DFT results

According to r2SCAN, La6SbPSe4 [C2/m] has an electronic DOS in a window of about ±0.4 eV centered on the Fermi energy of 0.487 states/eV per atom.
At the BLYP level, Zn<sub>5</sub>AlV<sub>2</sub> [C222, no. 21] shows an electronic DOS in a window of about ±0.4 eV centered on the Fermi energy of 0.690 states/eV per atom, a spin polarization ratio near the Fermi energy of -7.76 % and a largest single-site spin moment (m<sub>max</sub>) of 2.039 μ_B.
According to HSE06, Au<sub>2</sub>AgTa<sub>3</sub> [C2/m, no. 12] has an electronic DOS in a window of about ±0.4 eV centered on the Fermi energy of 0.570 states/eV per atom, a G<sub>VRH</sub> of 75.36 GPa, a polycrystalline Young's modulus (Hill) of 200.4 GPa, a max. Γ phonon freq. (computed cell) of 169.1 cm^-1, an enthalpy of mixing ΔH<sub>mix</sub> from the P4/mmm end members TaAu and TaAg of -13.73 meV per atom and a VRH Poisson's ratio of 0.330.
According to PBEsol, Al<sub>3</sub>In<sub>4</sub>N<sub>6</sub>As [R3m, no. 160] has an electronic DOS in a window of about ±0.4 eV centered on the Fermi energy of 0.060 states/eV per atom.
According to revTPSS, AgIr<sub>2</sub>Cd<sub>2</sub>Mg [I4mm, no. 107] has an electronic DOS in a window of about ±0.4 eV centered on the Fermi energy of 0.483 states/eV per atom.
According to r2SCAN, ordered Pd<sub>3</sub>Te<sub>0.5</sub>Se<sub>1.5</sub> [R3, no. 146] has an electronic DOS in a window of about ±0.4 eV centered on the Fermi energy of 0.376 states/eV per atom, a max. Γ phonon freq. (computed cell) of 209.7 cm^-1 and an enthalpy of mixing ΔH<sub>mix</sub> from the R32 end members Pd<sub>3</sub>Te<sub>2</sub> and Pd<sub>3</sub>Se<sub>2</sub> of 1.846 meV per atom.
According to BEEF-vdW, Au3Ga3SSe5 [Cm] (on the lattice of In3Ga3SSe5) has an electronic DOS in a window of about ±0.4 eV centered on the Fermi energy of 0.320 states/eV per atom.
At the TPSS level, NbSn3S8 [P-3m1] (at 2 GPa) shows an electronic DOS in a window of about ±0.4 eV centered on the Fermi energy of 0.295 states/eV per atom.
At the LDA level, Zn<sub>3</sub>Ni<sub>3</sub>Pt<sub>3</sub>ZrHf<sub>2</sub> [Imm2, no. 44] shows an electronic DOS in a window of about ±0.4 eV centered on the Fermi energy of 0.620 states/eV per atom.
According to HSE06, Ta3P5 [Cmcm] has an electronic DOS in a window of about ±0.4 eV centered on the Fermi energy of 0.438 states/eV per atom.
According to LDA, ordered SnW<sub>0.5</sub>Mo<sub>0.5</sub>Se<sub>4</sub> [P3m1, no. 156] has an electronic DOS in a window of about ±0.4 eV centered on the Fermi energy of 0.257 states/eV per atom.
At the PBEsol level, Ca4Zn4Si3Ge [Imm2] shows an electronic DOS in a window of about ±0.4 eV centered on the Fermi energy of 0.266 states/eV per atom, a G<sub>VRH</sub> of 45.02 GPa, a polycrystalline Young's modulus (Hill) of 107.3 GPa, a max. Γ phonon freq. (computed cell) of 331.4 cm^-1, an enthalpy of mixing ΔH<sub>mix</sub> from the P63/mmc end members CaZnSi and CaZnGe of 0.322 meV per atom and a VRH Poisson's ratio of 0.192.